elemental silicon [Fd3̄m], periodically ordered alloy containing 1 Sn_Si per 32 Si lattice sites, cell formula Si₃₁Sn, SG I4̄3m, charge 0, shear plane (111), shear direction [112̄], other σ_ij = 0; DFT (PBEsol); τ_true at shear strain γ = 21%: 5.95 GPa; τ_true at shear strain γ = 24.5%: 6.23 GPa; τ_true at shear strain γ = 28%: 6.30 GPa; τ_true at shear strain γ = 29.8%: 6.22 GPa; τ_true at shear strain γ = 31.5%: 6.00 GPa
Al(CH₃CH(CH₂)CH₃) on the Al/Ni-terminated NiAl(110) surface; rev-vdW-DF2 (remark: this method missed its lab check); formation energy w.r.t. Al(s) + CH₄(g) + H₂(g): 1.49 eV
anatase TiO2 with 2 Al for Ti and 2 Ta for Ti in 8 formula units, lowest arrangement found, stress-free, space group C222, the ideal anatase cell's axes a ≤ b, single domain at 0 K and fixed strain; r2SCAN+rVV10 with PBEsol's Born charges and ε∞ (remark: this method missed its lab check); lowest principal static dielectric constant: 19.3; principal static dielectric constant ε_2 (ε_1 ≤ ε_2 ≤ ε_3): 28.6; largest principal component of the total (electronic + ionic) static dielectric tensor: 32.5
InAl₇N₈ [Cm], Si on the N site, ordered alloy, Wyckoff position 2a, coordinated by 4 Al at an average distance of 1.94 Å; G0W0 from r2SCAN + r2SCAN relaxation energies (remark: the host's gap may be too narrow; not converged with the cell's size; not checked against measurements); acceptor ionization energy (-/0): 2.95 eV
the reaction Ru(cymene)(chd)* → Ru(cyclo[CH2CHCHCHCHCH])(cymene)* + H* on Ru(0001) precovered with 0.6 cymene per nm², 1.59 nm² cell, chd: 1,3-cyclohexadiene, cymene: p-cymene; optB88-vdW//rev-vdW-DF2 (remark: the same calculation in rev-vdW-DF2 missed its lab check on clean surfaces' barriers; any barrier to entering the layer is left out); transition-state energy referenced to the vapor-phase reactant: -0.85 eV
zincite (zinc monoxide), Ru on the Zn site, q = +2; r2SCAN meta-GGA; Bader partial charge q on one zinc atom lying 5.3 Å from the defect center: 1.23 e
(112̄0) slab in vacuum with 7 cation layers cleaved from bulk wurtzite GaN (space group P6_3mc), before adsorption; one-shot HSE06 on r2SCAN+rVV10 orbitals and geometries (remark: not checked against measurements; the k-mesh can miss a band edge); ionisation energy (mean of both faces): 6.66 eV; E_vac − E_CBM averaged over both faces: 3.65 eV; calculated band gap (counting any surface states): 3.01 eV
wurtzite-type AlN with scandium on 33.3% of the cation sites, filling adjoining basal planes sequentially, no applied stress, Al₃₂Sc₁₆N₄₈ supercell, polarity inversion in 48 f.u. via the lowest-energy unconstrained route found; r2SCAN meta-GGA (remark: not checked against measurements); transition-state energy for polarization switching, relative to the initial polar state: 58.2 meV per formula unit
OH/NH-covered β-Si₃N₄(0001), with 6.0 OH nm⁻² and 6.0 NH nm⁻², bis(ethylcyclopentadienyl)ruthenium adsorbed on a full inhibitor layer of (dimethylamino)trimethylsilane (bound by SiMe3(NMe2) + H* → SiC3H9* + C2H7N; 2.0 per nm²), supercell area 1.50 nm², p_gas = 10 Pa; transition-state theory on ωB97M-V//r2SCAN+rVV10 (remark: not checked against measurements; the slab has a lower form; with estimated vibrations); base-10 logarithm of the equilibrium fractional coverage of the intact adsorbate at 250 °C, without reactions: -8.1
tantalum(IV) carbide [Fm3̄m], Ag diffusion by exchange with a vacancy, substituting for Ta, as a complex with a vacant Ta site; RPBE on r2SCAN geometries (remark: the same calculation in r2SCAN missed its lab check); E_a for diffusion at constant c_v: 4.41 eV
gas-phase dissociation Ru(chd)(CO)⁺ → Ru(chd)⁺ + CO, chd: 1,3-cyclohexadiene; ωB97M-V//ωB97X-D3(BJ) (remark: not checked against measurements; far from the other functionals); D(0 K): 1.59 eV
ZB Al₀.₆₇Sc₀.₃₃N containing 16.7% gadolinium (cation basis), 0 GPa, Al₂₄Sc₁₆Gd₈N₄₈ quasirandom supercell, single configuration; r2SCAN meta-GGA (remark: not checked against measurements); relative energy with respect to the wurtzite phase: 143.8 meV per formula unit
unsupported 10-cation-layer HfO₂ (100) slab cleaved from the tetragonal P42/nmc phase, pristine surface, indexed using lattice parameters 3.6, 3.6 and 5.2 Å; r2SCAN on r2SCAN+rVV10 geometries (remark: not checked against measurements); energy of the uncleaved crystal above the bulk monoclinic phase (space group P21/c): 147.5 meV per cation
amorphous TiO2 with 4.1 OH per nm², carrying the product of O-H* + MoF6 → O-MoF5* + HF (with that O pulled off the surface in the product's settled form), H2 adsorbed, supercell area 1.46 nm², p_gas = 10 Pa; transition-state theory on r2SCAN+rVV10 (remark: not checked against measurements; one patch of a glass that a learned potential made; the precursor's own reaction is doubtful; the reference surface relaxed to a lower form); base-10 logarithm of the equilibrium fractional coverage of the intact adsorbate at 250 °C, without reactions: -6.9
Ga₂O₃ in the amorphous phase, O atom (bonded to 3 Ga; 2.50 Å from the defect) at interstitial H (charge +1; as a hydroxyl; nearest metals Ga at 2.4 Å, Ga at 2.5 Å, Ga at 2.8 Å, Ga at 3.3 Å and Ga at 3.3 Å); HSE06 on r2SCAN geometries (remark: such values missed their lab check; a learned potential made the glass; includes a lasting rearrangement of the glass); ¹⁷O C_Q: 5.97 MHz
3L MoSe₂ (AbA-BcB-CaC), registry given bottom first, anions in caps, applied E_z = D/ε0 with z pointing up, frozen ions; rev-vdW-DF2 (remark: not checked against measurements); out-of-plane electronic sheet polarizability divided by ε_0 (slope of the potential step as a function of field): 17.06 Å